Computed values

Task: estimate the r2SCAN (VASP) result for N_Ge at the (111) intrinsic stacking fault in Ge [Fd-3m, no. 227] (charge state +1, relative to its bulk site) (remark: not checked against measurements).
Answer: segregation energy in a hexagonally stacked layer 0.4 Å from the fault centre -0.009 eV, segregation energy in a hexagonally stacked layer 2.9 Å from the fault centre 0.033 eV, site energy at 3.7 Å from the fault center (cubic stacking) -0.017 eV and site energy at 10.3 Å from the fault center (cubic stacking) 0.004 eV

Q: What does PBEsol on rescaled r2SCAN geometries (VASP) give for C on Si's site at the single Shockley stacking fault (3,1) on (0001) in SiC [P63mc] (4H polytype, Zhdanov numbers counted towards the Si face, charge 0, relative to its cubic site in the bulk) (remark: not checked against measurements)?
A: The site energy at 0.9 Å from the fault center toward the anion face (cubic stacking) is 0.025 eV, the site energy at 1.6 Å from the fault center toward the cation face (hexagonal stacking) is 0.057 eV and the site energy at 3.5 Å from the fault center toward the anion face (cubic stacking) is -0.009 eV.